Calculated properties

1. Cd3HfRh8 (space group P3m1, No. 156): DFT (LDA) (remark: doubtful: it includes the strain energy of another functional's geometry) formation energy -0.2 eV/atom
2. CaHfN2 (space group P4/nmm, No. 129): PET-OMat-S (machine-learned potential) formation energy -1.5 eV/atom